Computed values

Crystal & Functional & Remark & Electron barrier from GaP into AlP [eV] \\
\hline
F$\bar{4}$3m AlP (110) on F$\bar{4}$3m GaP (110) & r2SCAN+rVV10 with dielectric-dependent hybrid r2SCAN band edges & this method missed its lab check & -0.46 \\